m-HfO2(-111) fluorinated to 18.3 F per nm², reaction Hf* + 4 F* + 2 H2(g) → Hf vacancy + HfH2F2(g) + 2 HF(g) at a top Hf atom (originally bonded to 6 F; already out on the surface, 6.3 Å from its lattice site), reconstructed surface, 1.31 nm² cell; RPBE//r2SCAN+rVV10 (remark: r2SCAN+rVV10 missed its lab check on which materials etch; the surface has many rebuilt forms, and lower ones may exist; the surface is metastable, as it has a lower form); overall reaction energy, normalised to the number of atoms removed: 5.07 eV
(0001)-oriented wurtzite AlN between shorted (111)-oriented platinum electrodes, 8 cation planes thick, fcc Pt strained to fit the film, single domain, with 1/3 F added for each outermost cation at its top interface; LDA on r2SCAN+rVV10 geometries (remark: not checked against measurements; an electrode reconstructed; an interface reacted); ΦBn(P↑) − ΦBn(P↓), averaged over both interfaces: -0.11 eV; areal energy difference ΔE/A (polarised up minus polarised down): -0.32 J m⁻²
HfAl2O5 (amorphous), reaction Hf-O + H2 → Hf-H + H-O of one molecule with one Hf-O bond, for a single typical 2 Å bond, target Hf 7-fold coordinated by O, leaving O attached to 1 Al and 2 Hf at 103° and 121° to the bond; PBE0-D3(BJ) on r2SCAN+rVV10 geometries (remark: a learned potential made the glass); theoretical supercell bandgap at the Γ point prior to insertion of the molecule: 6.57 eV; theoretical Γ-point band gap of the supercell in the pre-reaction complex: 6.61 eV
gas-phase ligand exchange between SiH(OCH3)3 and AlH3 to form SiH2(OCH3)2 and AlH2(CH3O); ωB97X-D3(BJ); Si–O bond distance (reacting bond, first reactant): 1.63 Å; Si-O Mayer BO (reacting bond, reactant 1): 1.19; net charge on the Si atom in reactant 1 by Hirshfeld partitioning: 0.50 e; separation between the Al and H atoms of the second reactant's reacting bond: 1.59 Å; Mayer bond order (MBO) of the reactive Al–H bond in the second reactant: 0.95; Hirshfeld charge of the aluminum atom in the second reactant: 0.49 e
gaseous Te(iPr), name: isopropyltellurium; G0W0@ωB97X-D3(BJ)//ωB97X-D3(BJ) (remark: not checked against measurements; a structure keeps a stray imaginary mode); electron binding energy of occupied level 13, numbered downward from the highest with degenerate levels taken together: 18.5 eV; electron binding energy of occupied level 14, numbered downward from the highest with degenerate levels taken together: 19.9 eV; electron binding energy of occupied level 15, numbered downward from the highest with degenerate levels taken together: 20.2 eV; electron binding energy of occupied level 16, numbered downward from the highest with degenerate levels taken together: 22.7 eV; electron binding energy of occupied level 17, numbered downward from the highest with degenerate levels taken together: 25.3 eV
the reaction MoO2F2* → MoO2F* + F* on Mo(110) precovered with 23.2 B per nm², 1.12 nm² cell; RPBE//rev-vdW-DF2 (remark: the barrier may be far too high, as the path may not begin at the reactant's lowest pose; the barrier may be far too high, as the top wasn't joined to the reactant; no saddle, as the path falls straight to the products); top of the proposed energy profile, referenced to the adsorbed reactant: 0.45 eV; top of the proposed energy profile, with the gas-phase reactant as the zero of energy: -0.25 eV
gas-phase Rh(hfac)(CO)2 + CH3CH2I oxidative addition yielding Rh(C2H5)(hfac)I(CO)2, hfac: hexafluoroacetylacetonate; transition-state theory with Eckart tunneling on ωB97M-V//ωB97X-D3(BJ) (remark: this method missed its lab check on rates; may be far slower at low pressure; backside and radical paths weren't searched); log10 of the fraction of collisions leading to reaction at 100 °C (high-pressure limit): -24.9; log10 of the fraction of collisions leading to reaction at 200 °C (high-pressure limit): -20.9; log10 of the fraction of collisions leading to reaction at 300 °C (high-pressure limit): -18.2; log10 of the fraction of collisions leading to reaction at 400 °C (high-pressure limit): -16.4
second transition state in the aqueous cleavage of the Ge-O bond of GeF3-OSi(OH)3 (a cluster model of a silicate of Ge) by acid hydrolysis with H3O⁺, 3 further explicit waters, etchant at 1 mol/L, associative path; at this point: Ge-O forms; B3LYP-D4/C-PCM; Ge–O distance to the leaving group: 1.756 Å; absolute value of the imaginary frequency: 77 cm^-1; length of the partially formed Ge-O bond: 3.122 Å; angle between the incoming and leaving groups at the reaction center: 74 deg
amorphous In-Ga-Zn-O (In:Ga:Zn = 4:1:1), O atom (bonded to 3 In and 1 Ga; 3.97 Å from the defect) at an O vacancy (charge +2; the missing O was bonded to 4 In; nearest metals In at 2.0 Å, In at 2.3 Å, In at 2.5 Å, In at 2.6 Å and In at 3.1 Å); DFT (r2SCAN) (remark: such values missed their lab check; a learned potential made the glass; includes a lasting rearrangement of the glass); ¹⁷O quadrupole coupling C_Q (eQV_zz/h): 3.99 MHz; electric-field-gradient (EFG) asymmetry η: 0.41
GaSe-supported ZrSSe layer (Se-Zr-S bottom to top) in AbbA CaB registry, site letters run upward, cations lowercase and anions uppercase, layers constrained to equal in-plane lattice constants; rev-vdW-DF2 (remark: not checked against measurements; sensitive to the choice of valence shells); ΔE relative to the AbbA BcA configuration: 13.90 meV per unit cell; spacing of the atomic planes bounding the van der Waals gap: 3.181 Å
(Li, P) co-doped layered hexagonal AlN with 16.7% Li and 16.7% P on the cation sites, layers held flat, unstressed, disorder represented by a single Al32Li8P8N48 quasirandom cell; r2SCAN+rVV10 (remark: the same calculation in HSE06 missed its lab check); theoretical bandgap (counting any defect levels): 0.90 eV
CH3CH2I* → CH3CHI* + H* on Cp-precovered Rh(111) (1.9 Cp/nm²), surface cell area 1.57 nm²; harmonic transition-state theory on optB88-vdW//rev-vdW-DF2 (remark: the same calculation in rev-vdW-DF2 missed its lab check on clean surfaces' barriers; only an estimate, as no saddle converged; may be too fast, as any rise to the separated fragments isn't counted; a reactant or product has no intact minimum; further bonds break past the saddle); log10 of the rate constant of the forward reaction in s⁻¹ at 200 °C: 9.1; log10 of the rate constant of the forward reaction in s⁻¹ at 300 °C: 9.7; log10 of the rate constant of the forward reaction in s⁻¹ at 400 °C: 10.1
bilayer of boron phosphide on WSSe (Se-W-S from the bottom) in AbA Bc stacking, site letters run upward, cations lowercase and anions uppercase, layers constrained to equal in-plane lattice constants; HSE06 on r2SCAN+rVV10 geometries (remark: not checked against measurements); VBM at K relative to the vacuum level above: -5.492 eV; layer 1 contribution to the VBM (layers counted from the bottom): 2 %; layer 2 contribution to the VBM (layers counted from the bottom): 98 %; CBM energy at the K point referenced to the top-surface vacuum level: -4.195 eV; fraction of the CBM state localized on layer 1 from the bottom: 6 %; fraction of the CBM state localized on layer 2 from the bottom: 94 %
H2O2 + AlCl2(PH2)(H2O) → H2O + AlCl2(OPH2)(H2O) (in water), undissociated solutes at 1 mol L⁻¹ in pure water, no explicit solvent molecules; ωB97M-V/C-PCM//B3LYP-D4 (remark: checked against only a few measurements); free-energy change ΔG from reactants to products at 25 °C: -408.8 kJ/mol
Pd at the coincidence interface of Mo(110) with N-terminated TiN(111), one solute atom per 0.98 nm², matched at 14:13 surface cells, rotated by 0.8°, TiN strained by 0.2% and -2.7%; RPBE (remark: the same calculation in r2SCAN missed its lab check; an idealized interface, with no sites tried inside the TiN; the fracture surfaces are metastable); Rice-Wang change in cleavage work per impurity atom (negative when embrittling), impurity left on the Mo side of the cleaved interface: -1.16 eV
amorphous In-Zn oxide (In:Zn = 1:3), H atom (neighbours Zn at 1.61 Å (which has 3 O), Zn at 2.04 Å (4 O), In at 2.31 Å (5 O); nearest O at 2.66 and 2.80 Å) at an O vacancy holding one H (charge +1; as H on metal; the missing O was bonded to 1 In and 3 Zn; nearest metals Zn at 1.7 Å, Zn at 2.2 Å, In at 2.2 Å, Zn at 2.5 Å and Zn at 3.2 Å); LAK on r2SCAN geometries (remark: such values missed their lab check, which had only other elements; a learned potential made the glass); NQCC C_Q for ²H: 0.060 MHz; electric-field-gradient (EFG) asymmetry η: 0.25
6-cation-layer rutile (P42/mnm) TiO2(110) slab in vacuum, 2×1 surface cell, unpassivated surfaces, 2 La_Ti and 1 V_O per 38 Å² supercell, dopants in the first (outermost) cation layer; one-shot HSE06 on r2SCAN+rVV10 orbitals and geometries (remark: the same calculation in r2SCAN+rVV10 missed its lab check); seg. energy w.r.t. mid-film (negative means favorable): -0.215 eV per La
amorphous indium-zinc oxide (1:1 In:Zn), O atom (bonded to 1 In and 3 Zn; 2.40 Å from the defect) at an O vacancy (charge 0; the missing O was bonded to 2 In and 2 Zn; nearest metals In at 1.4 Å, Zn at 1.7 Å, In at 2.6 Å, Zn at 2.7 Å and Zn at 3.0 Å); DFT (r2SCAN) (remark: such values missed their lab check; a learned potential made the glass; it may ionize in a larger cell); ¹⁷O quadrupole coupling C_Q (eQV_zz/h): -1.34 MHz; electric-field-gradient (EFG) asymmetry η: 0.89
SiH3N(CH3)2* → SiH2N(CH3)2* + H* on Ru/Si-terminated RuSi(110) (CsCl-type) with 12.3 F per nm² already adsorbed, surface cell area 0.97 nm²; harmonic transition-state theory on rev-vdW-DF2 (remark: this method missed its lab check on clean surfaces' barriers; the surface itself rearranges; the layer rearranges into a lower form than its reference; an adsorbed state may be short-lived; it may split as it lands; the layer has a lower arrangement that the search missed; counts from the reactant's rearranged layer; may include a further rebuilding of the surface; may be too fast, as any rise to the separated fragments isn't counted); log10 of the rate constant of the forward reaction in s⁻¹ at 200 °C: 8.3; log10 of the rate constant of the forward reaction in s⁻¹ at 300 °C: 9.2; log10 of the rate constant of the forward reaction in s⁻¹ at 400 °C: 9.8
monoclinic ZrO2, N dopant on an O site, 4-fold Zr-coordinated O site, mean distance 2.21 Å, total magnetic moment 1 μB for q = 0 and 0 μB for q = -1, metastable configuration for q = 0; DFT (r2SCAN) (remark: one charge is never the lowest (negative U); the host also self-traps holes; from an extrapolated curve; such barriers missed their lab check, and real ones can be far lower); classical hole-capture energy barrier from the crossing of the configuration-coordinate curves, initial charge -1: 0.01 eV; ΔEb for h⁺ capture (Marcus), initial charge state -1: 0.01 eV
gas-phase dissociative electron attachment e⁻ + Hf(iPr)(NMe2)3 → Hf(NMe2)3 + iPr⁻; r2SCAN-D4//ωB97X-D3(BJ) (remark: not checked against measurements); thermochemical reaction threshold ΔE(0 K): 3.17 eV
Hf–O bond cleavage by H3PO4 in the hafnium silicate cluster model Hf(OSiH3)2(OH)-OSiH3 in aqueous solution, explicit solvation by 3 further H2O, 1 mol dm⁻³ etchant, mechanism in which the metal first coordinates the new ligand; ωB97M-V/C-PCM//B3LYP-D4 (remark: this method missed its lab check; includes the metal's uptake of water; the metal may hold too few waters; forms with a further bridge, which can be much lower, were left out); ΔG of the product complex vs. separated reactants (25 °C): -74.2 kJ/mol
Si–N bond-breaking reaction between HF2⁻ and a cluster mimicking silicon nitride (Si(OH)3-NH2) under aqueous conditions, associative pathway, 6 additional explicit waters, etchant concentration 1 mol/L; ωB97M-V/C-PCM//B3LYP-D4 (remark: this method missed its lab check; the change with temperature is unreliable; ωB97M-V's Si-N barriers are far below those from measured etch rates); log₁₀(k_TST/s⁻¹) per bond (80 °C, [etchant] = 1 M): 7.1
zinc-blende InP (space group #216), Cr dopant on an In site, spin state with total moment 2 μB for defect charge +1 and 3 μB for defect charge 0; DFT (r2SCAN) (remark: may be a broken-symmetry spin state); mass-weighted atomic displacement between the relaxed +1 and 0 charge states: 2.35 amu^½ Å; maximum ionic displacement between the +1 and 0 charge states: 0.15 Å
a free-standing (101) film of 6 cation layers cut from tetragonal (P42/nmc) Hf0.5Zr0.5O2, indexed on a 3.6 × 3.6 × 5.2 Å cell, Hf and Zr in alternate planes, with 2 H2O taken up on each face, doped with 2 La for Hf and 1 O vacancy per 45 Å² cell, dopants in the middle layers; r2SCAN+rVV10 (remark: not checked against measurements; the doped film is only metastable; sensitive to the arrangement of H; the k-mesh can miss a band edge); ionisation potential at the surface with the higher vacuum level before doping: 6.85 eV; ionisation potential at the surface with the lower vacuum level before doping: 6.59 eV; χ at the face whose vacuum level was higher before doping: 2.82 eV; electron affinity at the face with the lower vacuum level before doping: 2.56 eV; theoretical bandgap (counting any surface states): 4.03 eV
near-interface V_Si at the polar faces of 4H-SiC under nitrided SiO2, 1.3 Å into the 4H-SiC from interface 2, the C face, (000-1), of 4H-SiC against nitrided SiO2, at a site bonded to 2 C + 2 N; TASK (remark: one site in one model; one charge is only metastable; the same calculation in HSE06 missed its lab check); ε(-3/-4) − E_VBM, 4H-SiC: 3.96 eV
Fe_Ga near the a-SiO2/a-InGaZnO4 interface, 2.6 Å from interface 1 on the amorphous InGaZnO4 side; hybrid DFT (HSE06) (remark: one site in one model; shallow levels aren't counted); lowest-formation-energy charge state with the Fermi level at the valence band edge of amorphous InGaZnO4: 2 e; equilibrium charge state at EF = EC in a-InGaZnO4: 0.00 e
NbN (space group Fm-3m), under a constant hydrostatic pressure of 4 GPa, in tension along [100], other stresses relaxed, stress and strain counted from the hydrostatic state; DFT (PBEsol) (remark: in r2SCAN the structure is unstable, or nearly so, even before it's strained); true tensile stress at 1% strain: 6.82 GPa; true tensile stress at 2.5% strain: 15.0 GPa; true tensile stress at 5% strain: 24.9 GPa; true tensile stress at 7.5% strain: 30.5 GPa; true tensile stress at 10% strain: 33.7 GPa; true tensile stress at 12.5% strain: 34.8 GPa
zinc-blende GaP (space group F-43m), Si on Ga's site next to a vacancy of Ga, charge 0, spin 1, about Cs symmetry, nucleus: Ga with 4 P at 2.35 to 2.38 Å, 2.35 Å from the atom with the most spin, mean of 2 alike; DD-PBE0 on HSE06 geometries (remark: the isotropic part lacks core polarization); ⁶⁹Ga isotropic hyperfine coupling: -19.8 MHz; ⁶⁹Ga anisotropic hyperfine parameter b (A∥ = a + 2b): 1.79 MHz
4H-SiC (space group #186), complex formed by an Al dopant on a Si site and antisite Si on the C sublattice, 4H polytype, charge 0, spin 1/2, on the quasi-cubic site of C and the quasi-cubic site of Si, about C3v symmetry, nucleus: Si with 3 Si at 2.16 to 2.17 Å and 1 Al at 2.36 Å, part of the defect and with the most spin; DD-PBE0 on HSE06 geometries; Voronoi atomic spin population ρ: 0.394 electrons
C (space group Fd-3m), Na on C's site, net spin 2 μB at charge +1 and 3 μB at charge 0, in a metastable form at charge +1; DFT (r2SCAN) (remark: may be a broken-symmetry spin state); mass-weighted atomic displacement between the relaxed +1 and 0 charge states: 0.24 amu^½ Å; maximum ionic displacement between the +1 and 0 charge states: 0.03 Å
rearranged form of amorphous Si3N4 with NH2 and NH, one impact of a neutral 35 eV Ar atom, incident along the normal, on a line that passes 1.12 Å from N 4.2 Å below the top and 0.41 Å from Si 5.2 Å below the top, slab at 0 K; r2SCAN molecular dynamics (remark: not checked against measurements; a longer run might end differently; one trajectory, not a mean; a learned potential made the glass); residual broken-bond count in the slab: 0.00